Relaxed structures from a DFT study of these cases:
- the etch step (*Si)3SiI + I2(g) → (*Si)2SiI2 + *SiI (I2 breaking the Si-Si back bond) on Si(111), with one H on each top Si atom
- the etch step I2(g) → I (on a further Si) + I (on a further Si), with the surface's Si-Si parted, and Si-H formed (the first reaction of I2 near the Si-Si back bond of (*Si)3SiI) on Si(111), with one H on each top Si atom

They can include metastable forms, forms that only their symmetry keeps from distorting, and reference structures, such as a clean host or a free molecule. Many lattices were held, and may come from another functional. Learned potentials proposed many of the starting structures, and made any amorphous part.

A slab (17 H, 3 I and 54 Si atoms), relaxed in r2SCAN+rVV10 with the first 27 atoms held:
74
Lattice="11.531 0 0 -5.7655 9.9861 0 0 0 27.5" pbc="T T F"
H 1.922 1.11 6
H 5.765 1.11 6
H 9.609 1.11 6
H 0 4.438 6
H 3.844 4.438 6
H 7.687 4.438 6
H -1.922 7.767 6
H 1.922 7.767 6
H 5.766 7.767 6
Si 1.922 1.11 7.496
Si 5.765 1.11 7.496
Si 9.609 1.11 7.496
Si 0 4.438 7.496
Si 3.844 4.438 7.496
Si 7.687 4.438 7.496
Si -1.922 7.767 7.496
Si 1.922 7.767 7.496
Si 5.766 7.767 7.496
Si 0 0 8.28
Si 3.844 0 8.28
Si 7.687 0 8.28
Si -1.922 3.329 8.28
Si 1.922 3.329 8.28
Si 5.766 3.329 8.28
Si -3.844 6.657 8.28
Si 0 6.657 8.28
Si 3.844 6.657 8.28
Si 7.688 0 10.628
Si -1.922 3.328 10.628
Si 1.921 3.33 10.629
Si 5.768 3.327 10.629
Si -3.84 6.658 10.627
Si 0 6.657 10.63
Si 3.843 6.657 10.629
Si -5.761 9.984 10.623
Si -1.922 9.982 10.626
Si 0 2.215 11.408
Si 3.844 2.217 11.408
Si 7.689 2.218 11.418
Si -1.922 5.546 11.415
Si 1.923 5.547 11.423
Si 5.767 5.548 11.407
Si -3.842 8.875 11.416
Si 0.001 8.877 11.414
Si 3.848 8.878 11.407
Si 0 2.213 13.753
Si 3.843 2.198 13.761
Si 7.688 2.218 13.77
Si -1.923 5.548 13.763
Si 1.898 5.561 13.785
Si 5.782 5.558 13.761
Si -3.838 8.872 13.768
Si -0.002 8.877 13.762
Si 3.849 8.879 13.752
Si 1.915 1.105 14.532
Si 5.77 1.105 14.536
Si 9.612 1.107 14.524
Si -0.014 4.421 14.53
Si 3.844 4.437 14.457
Si 7.692 4.435 14.536
Si -1.916 7.763 14.535
Si 1.93 7.788 14.528
Si 5.765 7.774 14.532
H 1.917 1.107 16.026
H 5.764 1.097 16.03
H 9.619 1.103 16.018
H -0.036 4.395 16.021
H 7.695 4.446 16.029
H -1.912 7.761 16.03
H 1.942 7.823 16.017
H 5.762 7.772 16.026
I 3.946 4.38 16.969
I 1.323 5.933 18.429
I -0.807 7.226 19.512

A slab (17 H, 3 I and 54 Si atoms), relaxed in r2SCAN+rVV10 with the first 27 atoms held:
74
Lattice="11.531 0 0 -5.7655 9.9861 0 0 0 27.5" pbc="T T F"
H 1.922 1.11 6
H 5.765 1.11 6
H 9.609 1.11 6
H 0 4.438 6
H 3.844 4.438 6
H 7.687 4.438 6
H -1.922 7.767 6
H 1.922 7.767 6
H 5.766 7.767 6
Si 1.922 1.11 7.496
Si 5.765 1.11 7.496
Si 9.609 1.11 7.496
Si 0 4.438 7.496
Si 3.844 4.438 7.496
Si 7.687 4.438 7.496
Si -1.922 7.767 7.496
Si 1.922 7.767 7.496
Si 5.766 7.767 7.496
Si 0 0 8.28
Si 3.844 0 8.28
Si 7.687 0 8.28
Si -1.922 3.329 8.28
Si 1.922 3.329 8.28
Si 5.766 3.329 8.28
Si -3.844 6.657 8.28
Si 0 6.657 8.28
Si 3.844 6.657 8.28
Si 0 0.001 10.628
Si 3.842 -0.001 10.627
Si 7.693 0 10.621
Si -1.92 3.33 10.63
Si 1.921 3.327 10.629
Si 5.766 3.328 10.628
Si -3.84 6.658 10.629
Si -0.002 6.654 10.629
Si 3.844 6.657 10.628
Si 0.001 2.219 11.42
Si 3.844 2.218 11.412
Si 7.689 2.216 11.406
Si -1.923 5.547 11.428
Si 1.923 5.546 11.414
Si 5.769 5.549 11.409
Si -3.845 8.877 11.417
Si 0.005 8.878 11.395
Si 3.845 8.875 11.413
Si 7.691 2.214 13.749
Si 0.024 8.888 13.738
Si 0 2.219 13.773
Si 3.845 2.205 13.765
Si -1.925 5.537 13.788
Si 1.912 5.551 13.768
Si 5.78 5.553 13.76
Si -3.855 8.883 13.772
Si 3.847 8.874 13.762
Si 1.921 1.112 14.543
Si 5.775 1.109 14.526
Si 9.608 1.106 14.526
Si 0.002 4.434 14.55
Si 3.85 4.438 14.481
Si 7.68 4.418 14.537
Si -1.906 7.782 14.469
Si 1.928 7.768 14.531
Si 5.76 7.766 14.542
H 1.926 1.101 16.037
H 5.783 1.092 16.02
H 9.598 1.107 16.02
H 0 4.438 16.044
H 7.661 4.366 16.025
H 1.904 7.781 16.024
H 5.746 7.774 16.032
H -1.805 7.875 15.981
I 3.906 4.463 16.958
I -2.926 6.918 17.79
I 7.355 5.802 19.917

A slab (17 H, 3 I and 54 Si atoms), relaxed in r2SCAN+rVV10 with the first 27 atoms held:
74
Lattice="11.531 0 0 -5.7655 9.9861 0 0 0 27.5" pbc="T T F"
H 1.922 1.11 6
H 5.765 1.11 6
H 9.609 1.11 6
H 0 4.438 6
H 3.844 4.438 6
H 7.687 4.438 6
H -1.922 7.767 6
H 1.922 7.767 6
H 5.766 7.767 6
Si 1.922 1.11 7.496
Si 5.765 1.11 7.496
Si 9.609 1.11 7.496
Si 0 4.438 7.496
Si 3.844 4.438 7.496
Si 7.687 4.438 7.496
Si -1.922 7.767 7.496
Si 1.922 7.767 7.496
Si 5.766 7.767 7.496
Si 0 0 8.28
Si 3.844 0 8.28
Si 7.687 0 8.28
Si -1.922 3.329 8.28
Si 1.922 3.329 8.28
Si 5.766 3.329 8.28
Si -3.844 6.657 8.28
Si 0 6.657 8.28
Si 3.844 6.657 8.28
Si 7.688 0.001 10.628
Si -1.922 3.328 10.628
Si 1.92 3.329 10.628
Si 5.768 3.328 10.629
Si -3.84 6.658 10.627
Si -0.002 6.659 10.628
Si 3.843 6.658 10.628
Si -5.762 9.984 10.625
Si -1.921 9.984 10.627
Si 0 2.215 11.41
Si 3.844 2.218 11.408
Si 7.689 2.218 11.419
Si -1.922 5.546 11.415
Si 1.921 5.548 11.414
Si 5.767 5.549 11.408
Si -3.842 8.876 11.416
Si 0.001 8.878 11.415
Si 3.847 8.878 11.41
Si -0.001 2.214 13.757
Si 3.842 2.199 13.761
Si 7.687 2.219 13.77
Si -1.924 5.548 13.764
Si 1.897 5.561 13.771
Si 5.782 5.559 13.761
Si -3.838 8.874 13.767
Si -0.001 8.878 13.764
Si 3.847 8.878 13.758
Si 1.915 1.106 14.532
Si 5.77 1.106 14.536
Si 9.611 1.108 14.527
Si -0.011 4.425 14.53
Si 3.84 4.44 14.45
Si 7.692 4.435 14.536
Si -1.917 7.764 14.534
Si 1.927 7.782 14.529
Si 5.766 7.774 14.533
H 1.92 1.105 16.026
H 5.764 1.1 16.029
H 9.617 1.105 16.021
H -0.025 4.412 16.021
H 7.694 4.446 16.03
H -1.913 7.763 16.029
H 1.932 7.799 16.02
H 5.769 7.772 16.026
I 3.896 4.409 16.962
I 1.28 5.932 18.512
I -0.8 7.147 19.761

A slab (17 H, 3 I and 54 Si atoms), relaxed in r2SCAN+rVV10 with the first 27 atoms held:
74
Lattice="11.531 0 0 -5.7655 9.9861 0 0 0 27.5" pbc="T T F"
H 1.922 1.11 6
H 5.765 1.11 6
H 9.609 1.11 6
H 0 4.438 6
H 3.844 4.438 6
H 7.687 4.438 6
H -1.922 7.767 6
H 1.922 7.767 6
H 5.766 7.767 6
Si 1.922 1.11 7.496
Si 5.765 1.11 7.496
Si 9.609 1.11 7.496
Si 0 4.438 7.496
Si 3.844 4.438 7.496
Si 7.687 4.438 7.496
Si -1.922 7.767 7.496
Si 1.922 7.767 7.496
Si 5.766 7.767 7.496
Si 0 0 8.28
Si 3.844 0 8.28
Si 7.687 0 8.28
Si -1.922 3.329 8.28
Si 1.922 3.329 8.28
Si 5.766 3.329 8.28
Si -3.844 6.657 8.28
Si 0 6.657 8.28
Si 3.844 6.657 8.28
Si 0.001 0.008 10.622
Si 7.685 0.008 10.622
Si 3.841 0.124 10.602
Si 2.025 3.28 10.647
Si 5.66 3.281 10.648
Si 9.608 3.302 10.619
Si 0.017 6.641 10.631
Si 7.673 6.641 10.631
Si 3.844 6.67 10.641
Si -3.8 8.898 11.295
Si -0.046 8.899 11.291
Si 0.044 2.24 11.376
Si 7.643 2.24 11.376
Si -1.92 5.52 11.364
Si 1.956 5.509 11.426
Si 5.735 5.51 11.427
Si 3.844 8.893 11.416
Si 3.843 2.21 11.747
Si -3.782 8.859 13.601
Si -0.059 8.859 13.595
Si 0.042 2.246 13.72
Si 7.651 2.246 13.72
Si -1.92 5.493 13.698
Si 1.878 5.6 13.806
Si 5.812 5.601 13.809
Si 3.844 8.913 13.77
Si -1.919 7.701 14.423
Si 1.835 7.853 14.428
Si 5.853 7.854 14.435
Si 9.613 1.166 14.493
Si -0.005 4.431 14.56
Si 7.697 4.43 14.562
Si 1.693 0.897 14.711
Si 6.004 0.893 14.709
Si 3.843 5.286 15.057
Si 3.849 1.255 15.515
H -1.917 7.647 15.907
H 1.594 7.944 15.889
H 6.09 7.946 15.897
H 1.064 0.538 16.025
H 6.636 0.53 16.019
H 9.612 1.194 15.988
H -0.052 4.426 16.054
H 7.746 4.425 16.055
I 3.852 3.411 16.827
I 3.835 6.749 17.172
I -1.916 9.942 17.699

A slab (17 H, 3 I and 54 Si atoms), relaxed in r2SCAN+rVV10 with the first 27 atoms held:
74
Lattice="11.531 0 0 -5.7655 9.9861 0 0 0 27.5" pbc="T T F"
H 1.922 1.11 6
H 5.765 1.11 6
H 9.609 1.11 6
H 0 4.438 6
H 3.844 4.438 6
H 7.687 4.438 6
H -1.922 7.767 6
H 1.922 7.767 6
H 5.766 7.767 6
Si 1.922 1.11 7.496
Si 5.765 1.11 7.496
Si 9.609 1.11 7.496
Si 0 4.438 7.496
Si 3.844 4.438 7.496
Si 7.687 4.438 7.496
Si -1.922 7.767 7.496
Si 1.922 7.767 7.496
Si 5.766 7.767 7.496
Si 0 0 8.28
Si 3.844 0 8.28
Si 7.687 0 8.28
Si -1.922 3.329 8.28
Si 1.922 3.329 8.28
Si 5.766 3.329 8.28
Si -3.844 6.657 8.28
Si 0 6.657 8.28
Si 3.844 6.657 8.28
Si 0.005 0 10.629
Si -1.917 3.335 10.631
Si 1.922 3.329 10.628
Si 5.766 3.332 10.629
Si -3.841 6.657 10.634
Si -0.004 6.656 10.628
Si 3.846 6.655 10.63
Si -1.923 9.983 10.626
Si 1.926 9.983 10.617
Si 0.002 2.219 11.419
Si 3.845 2.217 11.407
Si 7.691 2.215 11.391
Si -1.922 5.55 11.439
Si 1.921 5.549 11.412
Si 5.769 5.55 11.428
Si -3.842 8.874 11.423
Si 0.006 8.878 11.398
Si 3.846 8.876 11.406
Si 7.693 2.192 13.733
Si 0.01 8.877 13.739
Si 0.004 2.22 13.771
Si 3.846 2.204 13.757
Si -1.915 5.557 13.804
Si 1.912 5.553 13.765
Si 5.773 5.56 13.793
Si -3.84 8.878 13.777
Si 3.845 8.872 13.751
Si 1.923 1.11 14.537
Si 5.773 1.102 14.518
Si 9.614 1.101 14.52
Si 0.005 4.433 14.55
Si 3.839 4.43 14.485
Si 7.691 4.401 14.5
Si -1.903 7.792 14.535
Si 1.926 7.772 14.527
Si 5.761 7.786 14.547
H 1.931 1.105 16.031
H 5.787 1.096 16.011
H 9.595 1.097 16.014
H 7.679 4.249 16.008
H 0.015 4.434 16.043
H 1.914 7.785 16.021
H 5.719 7.84 16.036
H -1.835 7.873 16.021
I 3.807 4.392 16.964
I 7.825 5.991 17.681
I -3.573 8.212 19.209

A slab (17 H, 3 I and 54 Si atoms), relaxed in r2SCAN+rVV10 with the first 27 atoms held:
74
Lattice="11.531 0 0 -5.7655 9.9861 0 0 0 27.5" pbc="T T F"
H 1.922 1.11 6
H 5.765 1.11 6
H 9.609 1.11 6
H 0 4.438 6
H 3.844 4.438 6
H 7.687 4.438 6
H -1.922 7.767 6
H 1.922 7.767 6
H 5.766 7.767 6
Si 1.922 1.11 7.496
Si 5.765 1.11 7.496
Si 9.609 1.11 7.496
Si 0 4.438 7.496
Si 3.844 4.438 7.496
Si 7.687 4.438 7.496
Si -1.922 7.767 7.496
Si 1.922 7.767 7.496
Si 5.766 7.767 7.496
Si 0 0 8.28
Si 3.844 0 8.28
Si 7.687 0 8.28
Si -1.922 3.329 8.28
Si 1.922 3.329 8.28
Si 5.766 3.329 8.28
Si -3.844 6.657 8.28
Si 0 6.657 8.28
Si 3.844 6.657 8.28
Si 7.693 0.005 10.618
Si -1.904 3.338 10.631
Si 1.92 3.326 10.629
Si 5.751 3.338 10.632
Si -3.844 6.666 10.634
Si 0.003 6.658 10.622
Si 3.842 6.656 10.628
Si -5.756 9.983 10.63
Si -1.929 9.98 10.627
Si 0.005 2.212 11.427
Si 3.84 2.21 11.414
Si 7.689 2.242 11.384
Si 1.92 5.544 11.412
Si -1.923 5.556 11.415
Si 5.769 5.554 11.427
Si -3.842 8.875 11.449
Si 0.007 8.882 11.385
Si 3.846 8.879 11.397
Si 7.687 1.961 13.703
Si 0.009 8.845 13.717
Si 3.846 8.842 13.734
Si 0.01 2.21 13.78
Si 3.835 2.195 13.764
Si 1.911 5.536 13.763
Si -1.876 5.579 13.762
Si 5.735 5.58 13.785
Si -3.839 8.872 13.811
Si 5.726 1.04 14.534
Si 9.652 1.044 14.535
Si 3.832 4.416 14.511
Si -1.885 7.787 14.538
Si 1.924 7.756 14.523
Si 1.922 1.103 14.575
Si 0 4.423 14.557
Si 5.745 7.788 14.56
H 7.692 3.249 14.688
Si 7.702 4.869 14.816
H 5.792 1.044 16.023
H 9.574 1.062 16.024
H -0.011 4.445 16.048
H 1.911 7.781 16.014
H 5.656 7.837 16.045
H -1.768 7.851 16.02
H 1.931 1.117 16.065
I 3.725 4.373 16.971
I 7.784 5.761 17.101
I -3.699 8.643 18.405

A slab (17 H, 3 I and 54 Si atoms), relaxed in r2SCAN+rVV10 with the first 27 atoms held:
74
Lattice="11.531 0 0 -5.7655 9.9861 0 0 0 27.5" pbc="T T F"
H 1.922 1.11 6
H 5.765 1.11 6
H 9.609 1.11 6
H 0 4.438 6
H 3.844 4.438 6
H 7.687 4.438 6
H -1.922 7.767 6
H 1.922 7.767 6
H 5.766 7.767 6
Si 1.922 1.11 7.496
Si 5.765 1.11 7.496
Si 9.609 1.11 7.496
Si 0 4.438 7.496
Si 3.844 4.438 7.496
Si 7.687 4.438 7.496
Si -1.922 7.767 7.496
Si 1.922 7.767 7.496
Si 5.766 7.767 7.496
Si 0 0 8.28
Si 3.844 0 8.28
Si 7.687 0 8.28
Si -1.922 3.329 8.28
Si 1.922 3.329 8.28
Si 5.766 3.329 8.28
Si -3.844 6.657 8.28
Si 0 6.657 8.28
Si 3.844 6.657 8.28
Si 7.693 0.008 10.619
Si -1.904 3.338 10.631
Si 1.921 3.326 10.63
Si 5.751 3.338 10.632
Si -3.844 6.667 10.633
Si 0.003 6.658 10.622
Si 3.841 6.656 10.628
Si -5.755 9.982 10.63
Si -1.929 9.979 10.627
Si 0.004 2.212 11.425
Si 3.841 2.209 11.413
Si 7.69 2.245 11.392
Si 1.92 5.544 11.413
Si -1.924 5.555 11.412
Si 5.769 5.553 11.425
Si 0.008 8.883 11.385
Si 3.846 8.88 11.396
Si -3.842 8.876 11.451
Si 7.688 1.955 13.713
Si 0.01 8.848 13.716
Si 3.845 8.843 13.732
Si 0.01 2.212 13.777
Si 3.834 2.197 13.762
Si 1.91 5.537 13.764
Si -1.875 5.583 13.757
Si 5.732 5.581 13.781
Si -3.84 8.873 13.813
Si 5.722 1.041 14.54
Si 9.658 1.042 14.541
Si 3.831 4.415 14.513
Si -1.884 7.789 14.536
Si 1.924 7.758 14.523
Si 1.922 1.106 14.572
Si -0.001 4.424 14.556
Si 5.743 7.789 14.557
H 7.692 3.248 14.692
Si 7.702 4.87 14.808
H 5.786 1.038 16.03
H 9.587 1.047 16.031
H -0.014 4.444 16.046
H -1.769 7.844 16.018
H 1.912 7.785 16.014
H 5.654 7.834 16.042
H 1.927 1.134 16.061
I 3.719 4.355 16.971
I 7.778 5.755 17.091
I -3.724 8.674 18.361

A slab (17 H, 3 I and 54 Si atoms), relaxed in r2SCAN+rVV10 with the first 27 atoms held:
74
Lattice="11.531 0 0 -5.7655 9.9861 0 0 0 27.5" pbc="T T F"
H 1.922 1.11 6
H 5.765 1.11 6
H 9.609 1.11 6
H 0 4.438 6
H 3.844 4.438 6
H 7.687 4.438 6
H -1.922 7.767 6
H 1.922 7.767 6
H 5.766 7.767 6
Si 1.922 1.11 7.496
Si 5.765 1.11 7.496
Si 9.609 1.11 7.496
Si 0 4.438 7.496
Si 3.844 4.438 7.496
Si 7.687 4.438 7.496
Si -1.922 7.767 7.496
Si 1.922 7.767 7.496
Si 5.766 7.767 7.496
Si 0 0 8.28
Si 3.844 0 8.28
Si 7.687 0 8.28
Si -1.922 3.329 8.28
Si 1.922 3.329 8.28
Si 5.766 3.329 8.28
Si -3.844 6.657 8.28
Si 0 6.657 8.28
Si 3.844 6.657 8.28
Si -1.889 3.335 10.59
Si 1.947 3.317 10.641
Si 5.747 3.329 10.63
Si -3.85 6.675 10.63
Si 0.007 6.688 10.634
Si 3.838 6.656 10.628
Si -5.755 9.976 10.629
Si 1.918 9.971 10.623
Si 3.851 0.002 10.652
Si 7.71 2.243 11.303
Si -1.922 5.545 11.342
Si 0.007 2.215 11.382
Si 1.915 5.543 11.406
Si 5.766 5.55 11.419
Si 3.847 8.874 11.412
Si 3.862 2.205 11.499
Si -3.835 8.882 11.458
Si 0.001 8.899 11.494
Si 7.526 1.782 13.549
Si -0.028 2.202 13.711
Si -1.872 5.538 13.663
Si 1.898 5.534 13.753
Si 5.683 5.615 13.783
Si -3.835 8.879 13.823
Si 3.82 8.865 13.76
Si 3.854 2.176 13.892
Si -0.014 8.847 13.883
H 7.382 3.217 14.297
Si 9.567 1.109 14.464
Si -0.012 4.399 14.513
Si 3.805 4.426 14.549
Si 1.859 1.121 14.579
Si 7.686 4.741 14.583
Si -1.938 7.695 14.564
Si 1.928 7.734 14.571
Si 5.743 7.817 14.564
Si 5.631 0.979 14.904
H 6.532 1.556 15.94
H 1.644 1.186 16.046
H 9.476 1.152 15.954
H -0.06 4.422 16.003
H -1.959 7.42 16.019
H 1.974 7.717 16.061
H 5.712 7.792 16.055
I 3.644 4.572 17.006
I 7.89 4.616 17.01
I 4.261 0.156 17.145

A slab (17 H, 3 I and 54 Si atoms), relaxed in r2SCAN+rVV10 with the first 27 atoms held:
74
Lattice="11.531 0 0 -5.7655 9.9861 0 0 0 27.5" pbc="T T F"
H 1.922 1.11 6
H 5.765 1.11 6
H 9.609 1.11 6
H 0 4.438 6
H 3.844 4.438 6
H 7.687 4.438 6
H -1.922 7.767 6
H 1.922 7.767 6
H 5.766 7.767 6
Si 1.922 1.11 7.496
Si 5.765 1.11 7.496
Si 9.609 1.11 7.496
Si 0 4.438 7.496
Si 3.844 4.438 7.496
Si 7.687 4.438 7.496
Si -1.922 7.767 7.496
Si 1.922 7.767 7.496
Si 5.766 7.767 7.496
Si 0 0 8.28
Si 3.844 0 8.28
Si 7.687 0 8.28
Si -1.922 3.329 8.28
Si 1.922 3.329 8.28
Si 5.766 3.329 8.28
Si -3.844 6.657 8.28
Si 0 6.657 8.28
Si 3.844 6.657 8.28
Si 0.002 0 10.627
Si -1.921 3.329 10.627
Si 1.921 3.328 10.628
Si 5.768 3.33 10.629
Si -3.841 6.658 10.629
Si -0.001 6.659 10.627
Si 3.846 6.657 10.629
Si -1.921 9.983 10.627
Si 1.919 9.984 10.624
Si 0.001 2.218 11.415
Si 3.846 2.218 11.408
Si 7.689 2.215 11.407
Si -1.92 5.547 11.413
Si 1.924 5.547 11.409
Si 5.769 5.549 11.42
Si -3.842 8.877 11.415
Si 0 8.876 11.417
Si 3.842 8.878 11.405
Si 0.002 2.219 13.766
Si 3.848 2.199 13.762
Si 7.691 2.214 13.751
Si -1.916 5.548 13.761
Si 1.91 5.557 13.763
Si 5.795 5.562 13.781
Si -3.838 8.877 13.766
Si -0.003 8.873 13.769
Si 3.841 8.88 13.75
Si 1.92 1.108 14.534
Si 5.777 1.106 14.533
Si 9.61 1.108 14.522
Si -0.001 4.434 14.533
Si 3.852 4.439 14.457
Si 7.708 4.421 14.528
Si -1.923 7.762 14.538
Si 1.927 7.774 14.531
Si 5.761 7.789 14.528
H 1.924 1.107 16.028
H 5.778 1.109 16.027
H 9.601 1.106 16.017
H -0.006 4.442 16.027
H 7.734 4.393 16.018
H -1.924 7.754 16.032
H 1.93 7.773 16.025
H 5.742 7.821 16.018
I 3.784 4.398 16.971
I 6.432 5.995 18.402
I -2.962 7.36 19.376

A slab (17 H, 3 I and 54 Si atoms), relaxed in r2SCAN+rVV10 with the first 27 atoms held:
74
Lattice="11.531 0 0 -5.7655 9.9861 0 0 0 27.5" pbc="T T F"
H 1.922 1.11 6
H 5.765 1.11 6
H 9.609 1.11 6
H 0 4.438 6
H 3.844 4.438 6
H 7.687 4.438 6
H -1.922 7.767 6
H 1.922 7.767 6
H 5.766 7.767 6
Si 1.922 1.11 7.496
Si 5.765 1.11 7.496
Si 9.609 1.11 7.496
Si 0 4.438 7.496
Si 3.844 4.438 7.496
Si 7.687 4.438 7.496
Si -1.922 7.767 7.496
Si 1.922 7.767 7.496
Si 5.766 7.767 7.496
Si 0 0 8.28
Si 3.844 0 8.28
Si 7.687 0 8.28
Si -1.922 3.329 8.28
Si 1.922 3.329 8.28
Si 5.766 3.329 8.28
Si -3.844 6.657 8.28
Si 0 6.657 8.28
Si 3.844 6.657 8.28
Si 0 0 10.628
Si 7.688 0.002 10.629
Si 1.919 3.327 10.628
Si 5.768 3.328 10.629
Si 9.609 3.327 10.629
Si -3.841 6.659 10.627
Si -0.002 6.659 10.623
Si 3.844 6.66 10.628
Si -1.922 9.984 10.626
Si -0.001 2.218 11.418
Si 3.844 2.218 11.408
Si 7.689 2.219 11.424
Si -1.919 5.546 11.409
Si 1.921 5.548 11.405
Si 5.766 5.548 11.41
Si -3.844 8.877 11.415
Si 0.002 8.876 11.407
Si 3.845 8.878 11.418
Si -0.002 2.215 13.77
Si 3.846 2.192 13.763
Si 7.687 2.217 13.776
Si -1.918 5.548 13.756
Si 1.906 5.556 13.757
Si 5.788 5.559 13.765
Si -3.841 8.874 13.766
Si 0.001 8.87 13.752
Si 3.844 8.879 13.77
Si 3.846 4.433 14.447
Si 1.918 1.105 14.536
Si 5.772 1.093 14.531
Si 9.609 1.109 14.541
Si -0.003 4.432 14.533
Si 7.701 4.438 14.532
Si -1.917 7.764 14.524
Si 1.923 7.771 14.531
Si 5.766 7.774 14.537
H 1.925 1.099 16.03
H 5.754 1.064 16.021
H 9.61 1.111 16.035
H -0.007 4.445 16.027
H 7.714 4.466 16.024
H -1.912 7.764 16.018
H 1.907 7.771 16.024
H 5.774 7.772 16.031
I 3.722 4.493 16.955
I 6.301 2.967 18.476
I 8.409 1.742 19.674
